First-principles data

Calculations on orthorhombic TiPtSi in Pnma, no. 62 (+2% biaxial strain in the (010) plane) with PET-MAD-S 1.6 (machine-learned potential) (remark: without LO-TO splitting) yield a highest-frequency Γ mode without LO–TO splitting of 410 1/cm.

With PET-OMat-S+D3(BJ) (machine-learned potential), we obtain for monoclinic BiNbCl₈ in C2/m, no. 12 (remark: without LO-TO splitting) a highest-frequency Γ mode without LO–TO splitting of 372 1/cm.

With MACE-MPA-0 (machine-learned potential), we obtain for Ba2ZrSnO6 in Fm-3m (remark: without LO-TO splitting) a highest-frequency Γ mode without LO–TO splitting of 716 1/cm.

Calculations on hexagonal WSn₃Te₈ in P6̄m2, no. 187 with rVV10 (remark: without LO-TO splitting) yield a highest-frequency Γ mode without LO–TO splitting of 172 1/cm.

Calculations on monoclinic TiSiO₄ in P2, no. 3 with rigid-ion Morse (force field) (remark: without LO-TO splitting) yield a highest-frequency Γ mode without LO–TO splitting of 1041 1/cm.

With GFN1-xTB (tight binding), we obtain for a 2D slab of WS₂ (+0.5% uniaxial strain in its plane, at right angles to a shortest lattice vector) (remark: without LO-TO splitting) a highest-frequency Γ mode without LO–TO splitting of 449 1/cm.

With GGA-PBE, we obtain for Mg3CdZn2Se6 in P3m1 (+2.25% shear strain between [1-100] and [0001]) (remark: without LO-TO splitting) a highest-frequency Γ mode without LO–TO splitting of 314 1/cm.

With GGA-PBEsol, we obtain for orthorhombic Ga₂Al₂P₃As in Amm2, no. 38 (+5.4% shear strain between [001] and [010]) (remark: without LO-TO splitting) a highest-frequency Γ mode without LO–TO splitting of 433 1/cm.

With PET-OMat-S (machine-learned potential), we obtain for hexagonal TaAl₂ in P6₂22, no. 180 (remark: without LO-TO splitting) a highest-frequency Γ mode without LO–TO splitting of 333 1/cm.

Calculations on orthorhombic CaMnSbBr in Pmm2, no. 25 with MACE-MPA-0 (machine-learned potential) (remark: not the ground state; without LO-TO splitting) yield a highest-frequency Γ mode without LO–TO splitting of 227 1/cm.

Calculations on spinel HgAl₂Se₄ with PET-OMAD-S (machine-learned potential) (remark: without LO-TO splitting) yield a highest-frequency Γ mode without LO–TO splitting of 379 1/cm.

With PBE+D3(BJ), we obtain for rhombohedral NiBr₂ in R3̄m, no. 166 (+0.8% biaxial strain in the (0001) plane) (remark: without LO-TO splitting) a highest-frequency Γ mode without LO–TO splitting of 201 1/cm.